Calculated properties

| formula | case | theory | remark | result |
|---|---|---|---|---|
| stack of α-In2Se3-type Ga2Se3 (fourfold side up), α-In2Se3-type Ga2Se3 (fourfold side down) and α-In2Se3-type Ga2Se3 (fourfold side up) (bottom to top) in AcBbA BcCaB CbAaC stacking | registry given bottom first, anions in caps | HSE06 on r2SCAN+rVV10 geometries | not checked against measurements | layer-resolved CBM weight (layer 2, numbered bottom to top) 44 %; layer-resolved CBM weight (layer 3, numbered bottom to top) 19 % |
| *Si3H8 → *SiH3SiH2 + *SiH3 on the Si-terminated (10-12) facet of TaSi2 | - | harmonic transition-state theory on r2SCAN+rVV10//rev-vdW-DF2 | the same calculation in rev-vdW-DF2 missed its lab check on barriers; the barrier may be too low, as DFT didn't follow the whole path; it probably has a faster way to split; an earlier saddle may be higher | log10(k_1/s⁻¹), forward step, T = 200 °C 13.0; log10(k_1/s⁻¹), forward step, T = 300 °C 13.1; log10(k_1/s⁻¹), forward step, T = 400 °C 13.1; 300 °C reverse rate constant per site at unit coverages, log10(k/s⁻¹) 0.8; log10 γ at 300 °C, γ = reaction probability per gas-surface collision 0.0 |
| the gas-phase dissociation CuCp(N2) → CuCp + N2 | - | PBE0-D3(BJ)//ωB97X-D3(BJ) | not checked against measurements | D_0 1.18 eV |
| β-Si3N4(0001) (NH2: 6.0 nm⁻², NH: 6.0 nm⁻²) | cell's unreacted N-H bonds (11, held in place) around the step N-H* + MoF6 → N-MoF5* + HF, slab model with a cell area of 1.5 nm² | PBEsol Born charges | not checked against measurements; rough, from few k-points | ΣI_IR of their stretches (before the step, E ∥ surface normal) 155 km/mol |
| 4H-carborundum | O_i-C_i pair, 4H polytype, charge -1, spin 1/2, about Cs symmetry, nucleus: Si with 4 C at 1.76 to 1.89 Å, 1.76 Å from the atom with the most spin | PBEsol on HSE06 geometries | the isotropic part lacks core polarization | ²⁹Si a_iso 20.8 MHz; ²⁹Si anisotropic hyperfine parameter b (with A∥ = a + 2b) 0.47 MHz |
| the gas-phase dissociative ionization e⁻ + InMe(hfac) → InMe + hfac⁺ (rearranged) + 2 e⁻ | hfac: hexafluoroacetylacetonato | PBE0-D3(BJ)//ωB97X-D3(BJ) | not checked against measurements | thermodynamic threshold (T = 0 K) 12.77 eV |
| the gas-phase dissociative ionization e⁻ + nPrSH → C2H5 + CH2SH⁺ + 2 e⁻ | parent molecule: 1-propanethiol | ωB97M-V//ωB97X-D3(BJ) | not checked against measurements | thermodynamic threshold (T = 0 K) 10.99 eV |
| the reaction Al(N(CH3)2)F2* → Al(N(CH3)2)F* + F* on Al-terminated RuAl(100) | - | r2SCAN+rVV10//rev-vdW-DF2 | this method puts whole depositions too far uphill | reaction energy for separately adsorbed reactants and products 1.01 eV |
| β-gallium sesquioxide | point defect Va_Ga, at the Ga site with 4 O neighbors (average distance 1.84 Å), spin moment 1 μB in the -2 charge state and 0 μB in the -3 charge state, with the -2 charge state in a metastable structure | r2SCAN | one charge is never the lowest (negative U); such values missed their lab check | reorganization energy in charge state -2, from the optimized geometry of charge state -3 0.47 eV; Huang–Rhys factor in charge state -2, starting from the geometry of charge state -3 11; accepting-mode phonon energy ħΩ for charge state -2, along the -2/-3 configuration coordinate 25 meV; reorganization energy in charge state -3, from the optimized geometry of charge state -2 0.92 eV; Huang–Rhys factor in charge state -3, starting from the geometry of charge state -2 21; accepting-mode phonon energy ħΩ for charge state -3, along the -2/-3 configuration coordinate 36 meV |
| Al(CH3CH(CH2)CH3)3Cl/RhAl(110) (Al/Rh termination) | - | r2SCAN+rVV10//rev-vdW-DF2 | the same calculation in rev-vdW-DF2 missed its lab check | formation energy relative to Al(s), CH4(g), HCl(g) and H2(g) 5.75 eV |
| aqueous conversion of [Zr(C10H12N2O8)(H2O)2] (dodecahedral, singlet, ligand bound by 2 amine N and 4 carboxyl O) to [Zr(C10H12N2O8)(H2O)] (pentagonal bipyramidal, singlet, ligand bound by 2 amine N and 4 carboxyl O) | balanced by liquid water; ligand, in any protonation state: ethylenediaminetetraacetate | PBE0-D3(BJ)/SMD//B3LYP-D4 with no outer waters | not checked against measurements | ΔG° at 25 °C 8.6 kJ/mol |
| bare Si(100), with buckled dimers (p(2×2)) | surface Si atom (bonded to 3 Si, and to Cl of the adsorbate; 0.3 Å below the adsorbate-free surface's top heavy atom; one of 2 alike) beside reacted Cl2 (split into 2 × Cl (on Si)), coverage 0.85 per nm² | r2SCAN+rVV10 | other products may be lower | shortest Si–Si bond length 2.36 Å; maximum bond distance r_max(Si–Si) 2.41 Å; distance from surface Si to the bonded Cl atom of the adsorbate 2.07 Å |
| the reaction SiHF2* → SiHF* + F* on Ni/Si-terminated NiSi(111) | - | rev-vdW-DF2 | this method missed its lab check; the saddle has no imaginary mode on a rigid slab | activation energy from the adsorbed reactant 0.54 eV |
| the gas-phase ion-pair formation e⁻ + TeH(NCO) → Te(NCO)⁺ + H⁻ + e⁻ | - | PBE0-D3(BJ)//ωB97X-D3(BJ) | not checked against measurements | thermodynamic threshold (T = 0 K) 10.59 eV |
| H interstitial at the SiO2/Si0.75Ge0.25(001) interface (Si0.75Ge0.25 strained to Si) | 6.8 Å deep in Si0.75Ge0.25 (interface 2), coordination 1 Ge + 1 Si in charge state +1, 1 Si in charge state -1 | HSE06 | one site in one model; its depth differs with its charge; this method missed its lab check | +1/-1 trap level above the Si0.75Ge0.25 valence band edge 0.47 eV; depth of the (+1/-1) level below the Si0.75Ge0.25 conduction band minimum 0.44 eV; E(+1/-1) − E_V, with E_V of amorphous SiO2 4.89 eV; trap level (+1/-1) below E_C of a-SiO2 2.59 eV |
| gas-phase dipolar dissociation e⁻ + Ru(CO)2(N2) → Ru(CO)2⁻ + N2⁺ + e⁻ | - | B2GP-PLYP-D3(BJ)//ωB97X-D3(BJ) | not checked against measurements | thermodynamic threshold (T = 0 K) 15.12 eV |
| CH2C(C)N adsorbed on Al-terminated Al3Ta(110) | - | rev-vdW-DF2 | this method missed its lab check | formation energy referenced to gas-phase CH4, NH3 and H2 3.78 eV |
| Pca2₁ ZrO2 with 6.25% Gd on cation sites, compensated by vacancies on 1.56% of O sites | (111) film, +1% biaxial strain, one Zr30Gd2O63 SQS, lowest-barrier unconstrained switching path found, 32 f.u. | r2SCAN+rVV10 | 4f levels left out | saddle-point volume per cation site 34.67 Å^3; calculated electronic band gap (at the transition state) 4.3 eV |
| gaseous Al(C2H5)2(acac) | 10 Pa in 100 Pa of N2, acac: acetylacetonate | unimolecular rate theory on r2SCAN-D4//PBE0-D3(BJ) | the same calculation in ωB97M-V missed its lab check on main-group rates | log10 of the summed rate of all one-step unimolecular decomposition pathways in s⁻¹ at 100 °C -16.2; log10 of the summed rate of all one-step unimolecular decomposition pathways in s⁻¹ at 200 °C -9.9; log10 of the summed rate of all one-step unimolecular decomposition pathways in s⁻¹ at 300 °C -5.4; log10 of the summed rate of all one-step unimolecular decomposition pathways in s⁻¹ at 400 °C -1.6; temperature giving a total first-order rate constant of 0.01 s⁻¹ for one-step unimolecular decomposition 390 °C |
| the Si-terminated fluorite CoSi2(111) / 8.2 Cl atoms per nm² / Si-terminated fluorite CoSi2(111) junction | listed from the bottom up, close-packed rows parallel, the two leads aligned | r2SCAN | an idealized interface; a lower structure may exist | average Bader charge per Cl atom in the interlayer -0.75 e; smallest distance between an chlorine atom and any silicon atom 2.07 Å; smallest distance between an chlorine atom and any cobalt atom 3.54 Å |
| gas-phase reaction Zr(OMe)4 + H2S → Zr(OMe)3(SH) + MeOH | - | transition-state theory on r2SCAN-D4//PBE0-D3(BJ) | not checked against measurements; the saddle lies below the separated products; the barrier from the reactants' complex may be much higher | log10 of the rate per molecule in s⁻¹ at a co-reactant partial pressure of 100 Pa and 200 °C 2.9; log10 of the rate per molecule in s⁻¹ at a co-reactant partial pressure of 100 Pa and 300 °C 2.9; log10 of the rate per molecule in s⁻¹ at a co-reactant partial pressure of 100 Pa and 400 °C 3.0 |
| pair of neutral Be and Sr atoms in vacuum | state: lowest found, energy reference: free atoms | scalar-relativistic ωB97M-V | not checked against measurements | energy relative to the separated atoms at R = 0.1 Å 10497.4 eV; energy relative to the separated atoms at R = 0.125 Å 7257.7 eV; energy relative to the separated atoms at R = 0.15 Å 5245.0 eV; energy relative to the separated atoms at R = 0.2 Å 3029.2 eV; energy relative to the separated atoms at R = 0.25 Å 1948.6 eV; energy relative to the separated atoms at R = 0.3 Å 1348.9 eV |
| m-ZrO2(-111) hydroxylated with 4.5 bridging OH nm⁻² | reaction O-H* + Hf(NMe2)4 → O-Hf(NMe2)3* + HNMe2 (Hf(NMe2)4 = tetrakis(dimethylamido)hafnium) at a full inhibitor layer of bis(dimethylamino)dimethylsilane (bound by SiMe2(NMe2)2 + H* → SiC4H12N* + C2H7N; 2.3 per nm²), less one molecule per cell,, 1.33 nm² periodic slab model | r2SCAN+rVV10 | - | reacting H–N bond distance at the saddle point 1.37 Å; reacting Hf–O bond distance at the saddle point 3.00 Å; reacting O–H bond distance at the saddle point 1.17 Å; reacting Hf–N bond distance at the saddle point 2.25 Å |
| gaseous Cr(acac)3 | name: tris(acetylacetonato)chromium | ωB97X-D3(BJ) | - | zero-point vibrational energy (ZPVE) 9.338 eV |